First-principles data

formula, space group, case, functional, remark, result, lab value
Re2 S2 Se1 Te1, P3m1, -, SevenNet-l3i5 (machine-learned potential), doubtful: it includes the strain energy of another functional's geometry, formation energy from the elements -0.12 eV/atom, -
Cd2 Hg1 Se3, I-4m2, -, DFT-HSE06, -, computed minimum direct energy gap 0.943 eV, -
C1 Hf1 N1 Zr1, P-6m2, "biaxial ε∥ = -2%, (0001) plane", DFT-PBE, -, cell parameter a 3.158 Å; unit cell dimension c 11.13 Å; density ρ 10.22 g/cm^3; average nearest-neighbor distance ⟨dNN⟩ 2.267 Å; minimum first-shell distance around C 2.246 Å; maximum distance from C to its first-shell neighbors 2.320 Å, -
In2 S3, R-3m, [1-100] axis strained uniaxially by -1%, DFT (LDA), -, "strain energy 0.694 meV/atom; σ (uniaxial, tension positive) -1.059 GPa", -
Te2 W1, -, "sheet, biaxially strained in plane by -1.5%", HSE06@PBE, "doubtful: the step to a band edge, which was taken from another method's bands, may not hold here", computed minimum direct energy gap 1.799 eV, -
clausthalite (PbSe), -, at a pressure of 4 GPa, DFT (LDA), doubtful: the gap is so narrow that the bands may be crossed or inverted, computed E_gap 0.05 eV, PbSe (Fm-3m) at ambient pressure: band gap = 0.27 eV (approximate)
RuNiCoAl2, I4mm, -, WC, -, DOS near EF (about ±0.2 eV) 0.757 states/eV per atom; degree of spin polarisation around EF -51.28 %; maximum site-projected spin moment 1.737 Bohr magnetons, -
Bi2 Se1, P-3m1, "biaxial ε∥ = +1%, (10-10) plane", PET-MAD-S 1.6 (machine-learned potential), -, mean atomic volume 32.1 Å³ per atom, -
Mg2ZrSnO6, P4/mmm, -, DFT-PBE, -, computed minimum direct energy gap 0.853 eV, -
H1 Nd1 S1, P4/nmm, -, DFT-HSE06, -, computed E_gap 0.45 eV, -
Ag9 Au1 In1 Sn1, P4mm, -, DFT-PBEsol, -, formation energy from the elements -0.04 eV/atom, -
ordered Al0.75Ga0.25As, P-43m, "-2.25% (111) biaxial strain, out-of-plane dimension fixed", DFT-HSE06, -, computed E_gap 1.93 eV, "unstrained Al0.75Ga0.25As (alloy, F-43m): band gap = 2.0 eV (300 K, indirect, Schottky barrier photoresponse)"
ordered Mn3Ge0.5Si0.5, P4/mmm, same cell size and shape as Ru6GeSi, RPBE, -, magnetization M 1.90 μB per atom, -
Cu6 Ga1 Sn1, Pmm2, "biaxial ε∥ = +1.6%, (001) plane", DFT-PBEsol, -, "strain energy 3.569 meV/atom; average in-plane normal stress (+ tensile, − compressive) 2.851 GPa", -
Al5 As4 In1 Sb2, Pmm2, -, SevenNet-l3i5 (machine-learned potential), -, arithmetic mean of the Voigt and Reuss shear moduli 24.38 GPa; polycrystalline Young's modulus (Hill) 64.04 GPa; Poisson's ratio (Voigt–Reuss–Hill average) 0.314; Vickers hardness (empirical model) 3.681 GPa; polycrystalline longitudinal sound velocity 4.680 km/s; isotropic aggregate VS 2.439 km/s, -
In1 N4 Sc2 Y1, Cm, [100] axis strained uniaxially by +1.5%, PET-OMAD-S (machine-learned potential), -, "strain energy 2.509 meV/atom; σ (uniaxial, tension positive) 4.357 GPa", -
Ni3SSe2, Cmcm, -, MACE-MPA-0 (machine-learned potential), -, mean atomic volume 17.0 Å³ per atom, -
K4CdP2, R-3m, -, DFT-PBEsol, doubtful, ε(0) 8.5, -
F5 Fe1 O1 V1, P31, -, PBE+U, -, magnetization M 0.25 μB per atom, -
Ge2 Si1, C2/m, "biaxial ε∥ = -0.5%, (001) plane", SCAN, -, mean atomic volume 21.7 Å³ per atom, -
ordered Al1.5Ga0.5O3, Cm, "biaxial ε∥ = -3%, (010) plane", DFT-PBEsol, -, maximum distance from Ga to its first-shell neighbors 2.047 Å; strain perpendicular to the (010) plane 1.810 %, -
FePtNi6, Pmm2, -, EAM (force field), -, lowest q = 0 optical phonon frequency ν_opt (minus sign if imaginary) 95.59 1/cm, -
Al2 O6 Sn1 Sr1, P-3m1, -, DFT-PBE, -, electron band mass 0.38 mₑ, -
SnSSe, C2/m, -1.5% uniaxial strain along [010], HSE06@PBE, -, computed minimum direct energy gap 1.703 eV, -
FeCoF2Cl2, Cmmm, -, MACE-MPA-0 (machine-learned potential), -, lowest q = 0 optical phonon frequency ν_opt (minus sign if imaginary) 85.50 1/cm, -
HfV3Si4, Pmm2, +2% biaxial strain in the (100) plane, WC, -, DOS near EF (about ±0.2 eV) 0.648 states/eV per atom, -
Sr3MgCoO6, R-3c, spins ferromagnetic, DFT-PBEsol, -, mean atomic volume 12.6 Å³ per atom, -
wurtzite ZnSe, -, "biaxial ε∥ = +2%, (0001) plane", HSE06@PBE, -, computed E_gap 2.01 eV, "unstrained ZnSe (wurtzite, P63mc): band gap = 2.79 eV (300 K, direct, light polarized normal to c, photoconductivity)"
In1 S1, -, sheet, HSE06@PBE, -, computed minimum direct energy gap 3.064 eV, -
Ni3 O6 Te1, R3, "biaxial ε∥ = -2%, (0001) plane", SevenNet-0 (machine-learned potential), -, "strain energy 6.876 meV/atom; average in-plane normal stress (+ tensile, − compressive) -5.217 GPa", -
S1 Se2 Sn3, Immm, -, DFT-r2SCAN, -, compression modulus 54 GPa, -
CaF2-type CoSi2, -, "biaxial ε∥ = +1.2%, (001) plane", DFT-r2SCAN, -, "DOS near EF (about ±0.2 eV) 0.325 states/eV per atom; average electron speed at the Fermi level 7.752 10⁵ m/s; strain energy 2.423 meV/atom; average in-plane normal stress (+ tensile, − compressive) 2.700 GPa", -